First-principles data

| formula | space group | method | result |
|---|---|---|---|
| Na4AlV3O8 | C2/m | r2SCAN+U shifted to the HSE06 gap | long-wavelength limit of the optical refractive index n∞ 1.91; high-frequency dielectric constant 3.67; real part of the complex refractive index at 589 nm 1.99; birefringence Δn at long wavelengths 0.251; birefringence at 589 nm 0.357; constringence 11 |
| C14H18Br2N2O2 | P21/c | r2SCAN+rVV10 shifted to the HSE06 gap | long-wavelength limit of the optical refractive index n∞ 1.75; high-frequency dielectric constant 3.05; real part of the complex refractive index at 589 nm 1.80; birefringence Δn at long wavelengths 0.160; birefringence at 589 nm 0.196; constringence 18 |
| Tl2SI6 | Fm-3m | r2SCAN+rVV10 shifted to the HSE06 gap | long-wavelength limit of the optical refractive index n∞ 3.28; high-frequency dielectric constant 10.8; real part of the complex refractive index at 589 nm 3.44; energy at which direct absorption first reaches 1 per micrometre 1.15 eV; calculated onset energy in excess of the band gap Eg 0.41 eV; energy at which direct absorption first reaches 10 per micrometre 1.52 eV |
| YbFeOSe | P63mc | r2SCAN shifted to the HSE06 gap | long-wavelength limit of the optical refractive index n∞ 3.20; high-frequency dielectric constant 10.2; real part of the complex refractive index at 589 nm 2.79; birefringence Δn at long wavelengths 0.186; birefringence at 589 nm 0.474; energy at which direct absorption first reaches 1 per micrometre 1.52 eV |
| Cs2La2PaSe6 | C2/m | r2SCAN+rVV10 shifted to the HSE06 gap | long-wavelength limit of the optical refractive index n∞ 2.13; high-frequency dielectric constant 4.53; real part of the complex refractive index at 589 nm 2.29; birefringence Δn at long wavelengths 0.145; birefringence at 589 nm 0.267; energy at which direct absorption first reaches 1 per micrometre 2.18 eV |
| RbOH | P21/m | r2SCAN shifted to the HSE06 gap | long-wavelength limit of the optical refractive index n∞ 1.53; high-frequency dielectric constant 2.35; real part of the complex refractive index at 589 nm 1.55; birefringence Δn at long wavelengths 0.011; birefringence at 589 nm 0.009; constringence 51 |
| Sr3Al2O5Cl2 | P212121 | r2SCAN shifted to the HSE06 gap | long-wavelength limit of the optical refractive index n∞ 1.70; high-frequency dielectric constant 2.88; real part of the complex refractive index at 589 nm 1.72; birefringence Δn at long wavelengths 0.001; birefringence at 589 nm 0.001; constringence 53 |
| Sr3LaMn2W2O12 | P1 | r2SCAN+U shifted to the HSE06 gap | long-wavelength limit of the optical refractive index n∞ 2.25; high-frequency dielectric constant 5.08; real part of the complex refractive index at 589 nm 2.37; birefringence Δn at long wavelengths 0.027; birefringence at 589 nm 0.189; energy at which direct absorption first reaches 1 per micrometre 1.46 eV |
| La3SbO4Cl4 | Pmm2 | r2SCAN shifted to the HSE06 gap | long-wavelength limit of the optical refractive index n∞ 2.03; high-frequency dielectric constant 4.12; real part of the complex refractive index at 589 nm 2.07; birefringence Δn at long wavelengths 0.068; birefringence at 589 nm 0.072; constringence 34 |
| Sr2CuF6 | I4/mmm | r2SCAN shifted to the HSE06 gap | long-wavelength limit of the optical refractive index n∞ 1.54; high-frequency dielectric constant 2.37; real part of the complex refractive index at 589 nm 1.56; birefringence Δn at long wavelengths 0.063; birefringence at 589 nm 0.086; constringence 36 |
| NaCaCrCl6 | P-31c | r2SCAN+U+rVV10 shifted to the HSE06 gap | long-wavelength limit of the optical refractive index n∞ 1.77; high-frequency dielectric constant 3.13; real part of the complex refractive index at 589 nm 1.81; birefringence Δn at long wavelengths 0.017; birefringence at 589 nm 0.017; constringence 28 |
| NaLi2CeBi2 | P-3m1 | r2SCAN+rVV10 shifted to the HSE06 gap | long-wavelength limit of the optical refractive index n∞ 3.77; high-frequency dielectric constant 14.2; real part of the complex refractive index at 589 nm 3.78; birefringence Δn at long wavelengths 0.018; birefringence at 589 nm 0.212; energy at which direct absorption first reaches 1 per micrometre 0.95 eV |
| BiCdCl | Cm | r2SCAN shifted to the HSE06 gap + SOC | long-wavelength limit of the optical refractive index n∞ 3.41; high-frequency dielectric constant 11.6; real part of the complex refractive index at 589 nm 3.10; birefringence Δn at long wavelengths 0.720; birefringence at 589 nm 0.588; energy at which direct absorption first reaches 1 per micrometre 0.55 eV |
| PaOS | P4/nmm | r2SCAN shifted to the HSE06 gap | long-wavelength limit of the optical refractive index n∞ 4.07; high-frequency dielectric constant 16.6; real part of the complex refractive index at 589 nm 2.05; birefringence Δn at long wavelengths 1.832; birefringence at 589 nm 0.584; energy at which direct absorption first reaches 1 per micrometre 1.01 eV |
| CaYCuTe2Se | Cmcm | r2SCAN+rVV10 shifted to the HSE06 gap | long-wavelength limit of the optical refractive index n∞ 2.91; high-frequency dielectric constant 8.48; real part of the complex refractive index at 589 nm 3.37; birefringence Δn at long wavelengths 0.065; birefringence at 589 nm 0.204; energy at which direct absorption first reaches 1 per micrometre 1.78 eV |
| RbNa2TaO4 | I-42m | r2SCAN shifted to the HSE06 gap | long-wavelength limit of the optical refractive index n∞ 1.67; high-frequency dielectric constant 2.81; real part of the complex refractive index at 589 nm 1.70; birefringence Δn at long wavelengths 0.008; birefringence at 589 nm 0.008; constringence 46 |
| Rb2Cd2InCl7 | I4/mmm | r2SCAN+rVV10 shifted to the HSE06 gap | long-wavelength limit of the optical refractive index n∞ 1.80; high-frequency dielectric constant 3.25; real part of the complex refractive index at 589 nm 1.84; birefringence Δn at long wavelengths 0.002; birefringence at 589 nm 0.002; constringence 27 |
| Tl4Ru2OCl10 | I4/mmm | r2SCAN+rVV10 shifted to the HSE06 gap | long-wavelength limit of the optical refractive index n∞ 2.28; high-frequency dielectric constant 5.19; real part of the complex refractive index at 589 nm 2.49; birefringence Δn at long wavelengths 0.410; birefringence at 589 nm 0.774; energy at which direct absorption first reaches 1 per micrometre 1.85 eV |
| Ca3Tb2PuN6 | C2/m | r2SCAN shifted to the HSE06 gap | long-wavelength limit of the optical refractive index n∞ 2.70; high-frequency dielectric constant 7.28; real part of the complex refractive index at 589 nm 2.87; birefringence Δn at long wavelengths 0.171; birefringence at 589 nm 0.269; energy at which direct absorption first reaches 1 per micrometre 1.72 eV |
| K2Cd2SeS2 | C2/m | r2SCAN+rVV10 shifted to the HSE06 gap | long-wavelength limit of the optical refractive index n∞ 2.14; high-frequency dielectric constant 4.58; real part of the complex refractive index at 589 nm 2.30; birefringence Δn at long wavelengths 0.227; birefringence at 589 nm 0.311; energy at which direct absorption first reaches 1 per micrometre 2.19 eV |
| C12H16AgClN4O6 | P-421c | r2SCAN+rVV10 shifted to the HSE06 gap | long-wavelength limit of the optical refractive index n∞ 1.59; high-frequency dielectric constant 2.53; real part of the complex refractive index at 589 nm 1.61; birefringence Δn at long wavelengths 0.060; birefringence at 589 nm 0.064; constringence 55 |
| anti-K2NiF4-type Ba4Sb2O | - | r2SCAN+rVV10 shifted to the HSE06 gap | long-wavelength limit of the optical refractive index n∞ 2.83; high-frequency dielectric constant 8.02; real part of the complex refractive index at 589 nm 3.42; birefringence Δn at long wavelengths 0.091; birefringence at 589 nm 0.390; energy at which direct absorption first reaches 1 per micrometre 1.18 eV |
| BaPaZnP3 | P21/m | r2SCAN+rVV10 shifted to the HSE06 gap | long-wavelength limit of the optical refractive index n∞ 3.26; high-frequency dielectric constant 10.6; real part of the complex refractive index at 589 nm 4.17; birefringence Δn at long wavelengths 0.425; birefringence at 589 nm 0.995; energy at which direct absorption first reaches 1 per micrometre 1.58 eV |
| SnNbCl6 | C2/m | r2SCAN+rVV10 shifted to the HSE06 gap | long-wavelength limit of the optical refractive index n∞ 2.39; high-frequency dielectric constant 5.71; real part of the complex refractive index at 589 nm 1.96; birefringence Δn at long wavelengths 0.789; birefringence at 589 nm 0.432; energy at which direct absorption first reaches 1 per micrometre 1.26 eV |